Computed values

| Formula | Space group | System | Method | Remark | Result |
|---|---|---|---|---|---|
| Rh(CH2CHCH) on MnP-type RhSi(011), Si-terminated, in the b < a < c axis setting | - | - | rev-vdW-DF2 | - | net adsorbate charge (Bader partitioning of the electron density) -1.13 e; adsorption-induced work function shift Δφ for a surface area of 1.58 nm² per adsorbate -0.26 eV; highest harmonic vibrational frequency of the adsorbate 3086 cm^-1 |
| missing oxygen atom in amorphous In-Zn oxide with an In-to-Zn atomic ratio of 1:5 | - | mean over samples, Fermi level at the conduction band minimum, against ½O2 | r2SCAN | a learned potential made the glass; not checked against measurements | minimum formation energy among the sites for charge +2 1.62 eV; minimum formation energy among the sites for charge 0 2.73 eV |
| the gas-phase protolysis Pt(CH2CHCH2)2 + N2H4 → Pt(CH2CHCH2)(NH2NH) + CH3CHCH2 | - | - | ωB97X-D3(BJ) | - | activation entropy at 298 K and 1 bar relative to the separated reactants on the singlet surface -158.6 J/(mol K); change in zero-point energy on going from the free reactants to the singlet transition state -6.9 kJ mol⁻¹ |
| initially clean amorphous InGaZnO4 after adsorption of 7.7 HF/nm² | - | removal of one surface atom as H2O(g), 1.16 nm² cell | rev-vdW-DF2//r2SCAN+rVV10 | not checked against measurements; a rebuilt layer, which a real surface needn't reach; an upper bound; one patch of a glass that a learned potential made | lowest removal energy found among the sites, with any ligands supplied by the surface 1.02 eV |
| layered hexagonal phase of GaN with a lutetium cation fraction of 8.33%, constrained to stay flat | - | clamped to the wurtzite phase's (0001) plane at +1% biaxial strain, one quasi-random Ga44Lu4N48 cell | r2SCAN+rVV10 | - | cell volume normalised by the number of cation sites 22.70 Å³; unit-cell c/a ratio 1.522; half the trace of the in-plane stress tensor (tensile positive) -13.2 GPa |
| pseudomorphic Ni/Pt(111) | - | - | r2SCAN+rVV10 | - | lattice misfit of the film to the substrate, relative to the film's own fcc (111) (positive = film under tensile strain) 13.3 % |
| In_W point defect in suspended monolayer 2H-WS2 | - | - | HSE06 | - | most stable charge state for E_F at midgap 0.00 e; highest thermodynamically stable charge state 1 e; lowest thermodynamically stable charge state -1 e |
| baddeleyite-type HfO2 | - | carbon incorporated on the oxygen sublattice paired with an oxygen vacancy, charge -1, spin 1/2, on the O site with 4 Hf at a mean 2.20 Å and the O site with 3 Hf at a mean 2.08 Å, about C1 symmetry, nucleus: Hf with 5 O at 2.09 to 2.20 Å and 1 C at 2.11 Å, 4.1 Å from the atom with the most spin | r2SCAN on HSE06 geometries | - | ∫(ρ↑ − ρ↓) dV over the atom's Voronoi cell 0.149 electrons |
| the aqueous cleavage of the Si-F bond of Si(SiH3)3-F (a cluster model of silicon after a halogen's etch) by OH⁻ | - | 2 further explicit waters, etchant at 1 mol/L, associative path | ωB97M-V/SMD//B3LYP-D4 | this method missed its lab check; no saddle was found, so a constrained structure stands in for it | relative electronic energy of TS1 (Si–O formation and H transfer, separated reactants set to zero) -23.2 kJ mol⁻¹ |
| (B, Y) co-doped layered hexagonal AlN with 12.5% B and 12.5% Y on the cation sites, layers held flat | - | stress-free, one quasi-random Al36B6Y6N48 cell | LDA | not checked against measurements | energy referenced to the wurtzite polymorph 242.1 meV per formula unit |
| Si(100)-(2×1) with two H atoms per dimer, one at each end | - | Hf atom (in C9H17HfN2; bonded to 2 N and 5 C, and to Si of the surface) of the adsorbed product of the step Si-H* + HfCp(NMe2)3 → Si-Hf(C5H5)(NMe2)2* + HNMe2, coverage 0.85 per nm² | PBEsol ΔSCF on r2SCAN+rVV10 geometries | its lab check passed, but had no case like this; its calibration, in a metal, may not carry over; the product may have lower forms; less sure for a transition metal in a compound | Hf 4f7/2 BE (vs. E_vac of the adsorbate-free surface, one-point calibration to experiment) 20.10 eV |
| gas-phase dissociation MoOCl(OMe)⁺ → MoCl(OMe) + O⁺ | - | - | ωB97M-V//ωB97X-D3(BJ) | not checked against measurements | dissociation energy D_0 12.09 eV |
| ionization of [InF(H2O)5]²⁺ in water to H⁺ and the conjugate base [InF(OH)(H2O)4]⁺ | - | - | ωB97M-V/C-PCM//B3LYP-D4 with no outer waters and a literature proton hydration energy | the same calculation in ωB97M-V/SMD missed its lab check | acidity constant pK_a at 25 °C -4.2 |
| aqueous conversion of [Ni(C2H4N4)(OH)(H2O)4]⁺ (octahedral, triplet, ligand bound by 1 ring N, protonated at ring N) to [Ni(C2H3N4)(H2O)5]⁺ (octahedral, triplet, ligand bound by 1 ring N) | - | balanced by liquid water; ligand, in any protonation state: 3-amino-1,2,4-triazole | LC-ωPBE-D3(BJ)/SMD//B3LYP-D4 with no outer waters | not checked against measurements | standard Gibbs energy change (ΔG°, 25 °C) 1.8 kJ mol⁻¹ |
| chlorine incorporated in place of oxygen in an amorphous Ga-Zn-O network (Ga-to-Zn ratio of 5 to 1) | - | at an O site originally bonded to Ga at 1.83 Å, Ga at 1.84 Å, Ga at 1.92 Å, Fermi level at the conduction band minimum, against ½Cl2 and ½O2 | HISS | a learned potential made the glass; not checked against measurements; one site in one model; the ion has left its site, so it's more like an interstitial near a neutral vacancy | E_f (q = -1) 4.23 eV |
| fcc Cu(111) / D513 Pd2Al3(11-20) junction | - | listed from the bottom up, matched at 20:3 surface cells, strained by up to 1.1%, each crystal's close-packed rows turned from the last one's by 13° | RPBE | the same calculation in r2SCAN missed its lab check; an idealized interface | W_adh, Pd2Al3 on Cu 1.84 J m⁻² |
| P-3m1 Pt2Al3(01-12) with 15.9 O atoms per nm², deposited at random and annealed | - | mean of 2 samples, 151 Å² surface cell | r2SCAN | not checked against measurements | share of surface-reflected electrons that conserve k∥ 0.45; electron interband reflection coefficient 0.58 |
| polar orthorhombic (Pca21) Hf0.5Zr0.5O2 with S on 6.25% of the anion sites | - | stress-free, one quasi-random Hf16Zr16O60S4 cell | PBEsol | - | mean static k value at fixed strain 26.6; ε_a at fixed strain (static, long axis) 23.2; ε_b at fixed strain (static) 26.8; static dielectric tensor component ε_33 at fixed strain, with 3 along the polar axis c 29.6 |
| reaction Rh(CH2CHCHCH2)(Cp)* + O* → Rh(cyclo[CCHCHCHCH])(CH2CHCHCH2)* + OH* on Rh(211) | - | - | optB88-vdW//rev-vdW-DF2 | this method puts whole depositions too far uphill | reaction energy with each species adsorbed separately -1.00 eV |
| gas-phase ion-pair formation e⁻ + Hdmae → (CH3)2NCH2CH2⁺ (rearranged) + OH⁻ + e⁻ | - | parent molecule: 2-dimethylaminoethanol | B2GP-PLYP-D3(BJ)//ωB97X-D3(BJ) | not checked against measurements | minimum energy thermochemically required for the reaction at 0 K 6.87 eV |
| Ge dangling bond backed by two O and one Ge near the GeO2/Ge(001) interface (model 2) | - | 1.1 Å into the amorphous GeO2 from interface 1, total charge 0, reaction: Ge• + HF → Ge-F + H | r2SCAN+rVV10 | one path at one site in one model; a route with other bond changes is lower; an end point may not be fully relaxed; more than one step, with one saddle converged; not checked against measurements | backward barrier 0.62 eV |
| AlNi | Pm-3m | sodium incorporated on the nickel sublattice, rich limits set by the pure elements or spontaneous vacancies, ignoring other compounds | RPBE on r2SCAN geometries | not checked against measurements | Na impurity formation energy in the Ni-rich limit, referenced to bulk Na 3.29 eV; Na impurity formation energy in the Al-rich limit, referenced to bulk Na 2.25 eV |
| CaSi | Cmcm | stoichiometric crystal | PBEsol + transition-state theory with r2SCAN vibrations | the same calculation in r2SCAN missed its lab check on diffusion in compounds; a lower path may exist | activation energy for net-transport (not tracer) diffusion of Ca along the a axis at 300 °C 2.81 eV; log₁₀ of the a-axis Ca diffusivity for net mass transport (not the tracer diffusivity) in cm²/s at 100 °C -38.8; log₁₀ of the a-axis Ca diffusivity for net mass transport (not the tracer diffusivity) in cm²/s at 300 °C -25.5; log₁₀ of the a-axis Ca diffusivity for net mass transport (not the tracer diffusivity) in cm²/s at 400 °C -21.8 |
| rutile TiO2 | - | (111) film at +2% biaxial strain, space group C2 | r2SCAN+rVV10 | not checked against measurements; functionals give different space groups | O contribution to the valence band maximum 0.96; proportion of the conduction band edge derived from titanium states 0.96 |
| aqueous [Zn(C6H5O)(H2O)5]⁺ | - | octahedral, singlet, ligand bound by 1 phenolic O; ligand, in any protonation state: phenolate | ωB97M-V/SMD//B3LYP-D4 with no outer waters | - | orbital energy of the HOMO -8.077 eV; LUMO energy (may be a diffuse state) 0.399 eV; implicit solvation energy -338.2 kJ mol⁻¹; dipole moment in the center-of-mass frame 13.82 D |
| cobalt on Al sites in the RuAl(110) / Ti-terminated TiN(111) coincidence interface | - | substituting on the most compressed Al site, one solute atom per 1.64 nm², matched at 13:21 surface cells, rotated by 11.3°, TiN strained by 1.7% and -1.2% | r2SCAN | not checked against measurements; an idealized interface, with no sites tried inside the TiN | segregation energy from substitutional solution in the RuAl bulk (negative when the solute is bound) 0.03 eV |
| an extra Mo atom in amorphous La2O3 | - | mean over cells' lowest sites | HSE06 on r2SCAN geometries | not checked against measurements; a learned potential made the glass; this method may prefer other sites | (5+/6+) CTL above the VBM 2.02 eV; (4+/5+) CTL above the VBM 2.53 eV; (3+/4+) CTL above the VBM 2.83 eV |
| Mo | Im-3m | [-111] step on the (211) surface, unreconstructed, one layer high, from the vicinal (523) surface with terraces 11.1 Å wide | RPBE on rescaled PBEsol geometries | such dipoles came out smaller than the few measured ones | step dipole per period along the edge (positive values lower the work function) -0.049 D |
| Au2Ni4Si7 | C2/m | r2SCAN structure, axes b < c < a | r2SCAN with spin–orbit coupling + Boltzmann transport with a constant mean free path | the same calculation in r2SCAN missed its lab check; so anisotropic that a polycrystal's value can lie far from the mean | direction-averaged ordinary low-field Hall coefficient R_H at 295 K (negative for electrons) 7.47 ×10⁻¹⁰ m³/C |
| gas-phase reaction Pd(mmp)2 → Pd(mmp) + mmp | - | mmp: 1-methoxy-2-methyl-2-propoxo | ωB97M-V//PBE0-D3(BJ) | not checked against measurements; unsure, as CCSD(T) disagrees | bond dissociation energy at 298 K (as an enthalpy) 308.5 kJ mol⁻¹; G(products) − G(reactants) at 298 K and 1 bar 236 kJ mol⁻¹; G(products) − G(reactants) at 500 K and 1 bar 185 kJ mol⁻¹; G(products) − G(reactants) at 700 K and 1 bar 135 kJ mol⁻¹ |
| zinc-blende AlAs | F-43m | K on Al's site, with the pure elements as reservoirs | r2SCAN with HSE06 band edges + a polaron self-interaction correction | not converged with the cell's size; not checked against measurements | defect formation energy at mid-gap 3.61 eV; stable charge state q at midgap E_F -1 e |
| wurtzite GaN | - | bismuth incorporated on the gallium sublattice | HSE06 | - | 300 K emission peak width (FWHM) for capture of a CBM electron by the +2 charge state 0.56 eV |